Calculated properties

RPBE+D3 gives SnGeSe4 in P-3m1 (under +1.5% shear between [0001] and [1-100]) a calculated bandgap of 0.00 eV.
r2SCAN gives Nb8As3P5 in Cm (+3% equibiaxial strain in (001), other strain components zero) (remark: doubtful: the average over energy may be far from the value at the Fermi level itself, and can even change the other way) an average DOS within approximately ±0.4 eV of the Fermi level of 0.275 states/eV per atom.
PBEsol predicts that PdNi in Pm-3m has a volume of 12.6 A^3/atom.
SCAN predicts that Ag6SbAsO8 in P23 has a volume of 14.8 A^3/atom.